Simulation summary

Hg$_2$O(NO$_3$) (P2$_1$/c) by r²SCAN+rVV10 and r²SCAN => mean longitudinal polar phonon 26 meV
Sr6P3N (R-3) by r²SCAN+rVV10 and r²SCAN => mean longitudinal polar phonon 35 meV
BaTiN2 (No. 129) by r²SCAN => mean longitudinal polar phonon 58 meV
C$_6$H$_{12}$FeN$_8$O$_8$ (P$\bar{1}$) by r²SCAN+rVV10 and r²SCAN => mean longitudinal polar phonon 58 meV
MgZn$_2$O$_3$ (magnesium zinc oxide) (Imm2) by r²SCAN => mean longitudinal polar phonon 74 meV
BaErAgSe$_3$ (barium erbium silver selenide) (Cmcm) by r²SCAN+rVV10 and r²SCAN => mean longitudinal polar phonon 21 meV
Ba$_3$YInS$_6$ (barium yttrium indium sulfide) (R$\bar{3}$c) by r²SCAN+rVV10 and r²SCAN => mean longitudinal polar phonon 34 meV
CuNbN$_2$ (copper niobium nitride) (R$\bar{3}$m) by r²SCAN => mean longitudinal polar phonon 48 meV
BaCd$_2$P$_2$ (barium cadmium phosphide) (P$\bar{3}$m1) by r²SCAN+rVV10 and r²SCAN => mean longitudinal polar phonon 33 meV
LiCa$_2$C$_3$H (P4/mbm) by r²SCAN => mean longitudinal polar phonon 49 meV
BiAsO$_3$ (P2$_1$/c) by r²SCAN+rVV10 and r²SCAN => mean longitudinal polar phonon 44 meV
Sr3Al3NbSi2O14 (P321) by r²SCAN => mean longitudinal polar phonon 61 meV
SbS$_2$ (C2/m) by r²SCAN+rVV10 and r²SCAN => mean longitudinal polar phonon 21 meV
Ca$_2$TaWN$_5$ (calcium tantalum tungsten nitride) (Cmc2$_1$) by r²SCAN => mean longitudinal polar phonon 58 meV
ε-Tm$_2$S$_3$ by r²SCAN => mean longitudinal polar phonon 38 meV
orthorhombic Ga$_2$Se$_3$ by r²SCAN+rVV10 and r²SCAN => mean longitudinal polar phonon 26 meV
TiSnO$_4$ (titanium tin oxide) (Cm) by r²SCAN => mean longitudinal polar phonon 77 meV
Sr2PtHfO6 (C2/m) by r²SCAN => mean longitudinal polar phonon 60 meV
kyanite (Al$_2$SiO$_5$) by r²SCAN => mean longitudinal polar phonon 104 meV
TmAl$_3$C$_3$ (thulium aluminum carbide) (P6$_3$/mmc) by r²SCAN => mean longitudinal polar phonon 46 meV
SnSbBS$_4$ (P2$_1$) by r²SCAN+rVV10 and r²SCAN => mean longitudinal polar phonon 20 meV
TmAgTe2 (P-421m) by r²SCAN+rVV10 and r²SCAN => mean longitudinal polar phonon 18 meV
SrY$_2$Te$_4$ (strontium yttrium telluride) (P2/m) by r²SCAN+rVV10 and r²SCAN => mean longitudinal polar phonon 22 meV
HgAl$_2$S$_4$ (mercury aluminum sulfide) (I$\bar{4}$) by r²SCAN => mean longitudinal polar phonon 29 meV